DFT results

InGaNSb (R3m, no. 160) by r2SCAN+rVV10 (remark: doubtful) -> avg. Fermi velocity vF 11.42 10⁵ m/s
PbMg (Pmma, no. 51), biaxial ε∥ = +1.5%, (001) plane by DFT-PBE -> avg. Fermi velocity vF 11.01 10⁵ m/s, mean in-plane stress σ∥ (positive = tensile) 0.781 GPa
ordered In₀.₇₅Ga₀.₂₅ (Cmmm, no. 65), biaxial ε∥ = -3%, (100) plane by DFT-r2SCAN (remark: doubtful) -> avg. Fermi velocity vF 11.56 10⁵ m/s, E_strain 8.525 meV atom⁻¹
L12 PtNi3 (Pm-3m), at 4 GPa by DFT-PBE (remark: doubtful) -> avg. Fermi velocity vF 2.296 10⁵ m/s
CdY (Pm-3m, no. 221), cell parameters taken from YZn by optB88-vdW -> avg. Fermi velocity vF 2.515 10⁵ m/s
PtNiGeSi (P4mm) by DFT-PBE -> avg. Fermi velocity vF 6.396 10⁵ m/s
hcp Hf by DFT-r2SCAN (remark: doubtful) -> avg. Fermi velocity vF 3.995 10⁵ m/s
BiInAsSb (R3m) by DFT-PBEsol (remark: doubtful) -> avg. Fermi velocity vF 9.561 10⁵ m/s